compound, case, method, remark, result
Si(100) 2×1 with both atoms of every dimer bearing one Cl, "etch step (*Si)2GeCl2 + HCl(g) → (*Si)GeCl3 + *SiH (HCl breaking the Ge-Si back bond; once the site has reacted with 1 Cl2; Ge in place of the reacting Si atom), cell area 1.18 nm²", r2SCAN+rVV10, not checked against measurements; includes the strain of a crowded layer, reactant adsorption energy before reaction (negative means binding) -0.27 eV; energy of the product relative to the separated reactants -0.73 eV
α-cristobalite SiO2(101) surface with 4.9 single silanol groups/nm², "reaction O-H* + InCl3 → O-InCl2* + HCl (first ligand exchange), simulation cell of area 1.63 nm²", HSE06-D3(BJ)//r2SCAN+rVV10 with a CCSD(T) cluster correction, not checked against measurements, E_ads before reaction (negative = bound) -1.40 eV; reaction energy with reactants and products at infinite separation -0.39 eV; E(adsorbed products before desorption) − E(separated reactants) -0.77 eV; desorption energy of the gas-phase product 0.38 eV
Si0.5Ge0.5(100)-2×1 with one Cl saturating the dangling bond of each dimer atom, "etch step (*Ge)(*Si)GeCl2 + HCl(g) → (*Si)GeCl3 + *GeH (HCl breaking the Ge-Ge back bond; once the site has reacted with 1 HCl), at the Ge that starts bonded to Cl at 2.17, Cl at 2.18, Si at 2.41 and Ge at 2.45 Å, whose 2.45 Å bond breaks, 1.22 nm² cell", HSE06-D3(BJ)//r2SCAN+rVV10 with a ωB97M-V cluster correction, not checked against measurements; includes the strain of a crowded layer; one random arrangement of the alloy, E_ads of the reactant (negative if bound) -0.18 eV; energy change on forming the product from the separated reactants 0.04 eV
(0001)-oriented β-Si3N4 covered by OH and NH species at respective areal densities of 6.0 and 6.0 per nm², "etch step (*N)2(*NH)Si(OH) + HF(g) → (*N)2(*NH)SiF + H2O(g) (HF replacing OH, with a neighbouring group of the surface as the proton's relay), in-plane cell area of 1.50 nm²", HSE06-D3(BJ)//r2SCAN+rVV10 with a CCSD(T) cluster correction, "not checked against measurements; the surface is metastable, as it has a lower form", E_ads of the reactant (negative if bound) -0.51 eV; ΔE_rxn with reactants and products at infinite separation -0.29 eV; ΔE_rxn from isolated reactants to adsorbed products (before desorption) -0.77 eV; desorption energy of the gas-phase product 0.48 eV
H-passivated Ge(110), "reaction SiH4(g) + H* → SiH3* + H2(g) (exchange with a surface group; the molecule's Si atom gives one of its own H atoms to the leaving group, and takes the surface's) at a surface Ge atom, surface supercell of 1.36 nm²", r2SCAN+rVV10, not checked against measurements, "reactant adsorption energy (negative if bound) -0.13 eV; energy of the separated products relative to the separated reactants -0.23 eV; energy of reaction from isolated reactants to adsorbed products, before any product desorbs -0.26 eV; desorption energy of the gaseous product 0.03 eV"